DFT results

* orthorhombic Al₂RhLi in Cmcm, orthorhombic: r2SCAN formation energy from the elements -0.69 eV atom⁻¹
* tetragonal Sr₆AlZr₂Ge₂TaO₁₈ in I4/m, tetragonal: r2SCAN formation energy from the elements -3.15 eV atom⁻¹